rev-vdW-DF2 run on Ti(NMe2)4 adsorbed on bare θ-TaN(0001), ending in Ta, molecular adsorption, coverage 1.12 nm⁻² (remark: the surface is metastable, as it has a lower form; at best metastable, as a reacted form is lower in r2SCAN+rVV10) finished: shortest interfacial N-Ta bond, adsorbate N to substrate Ta = 2.27 angstrom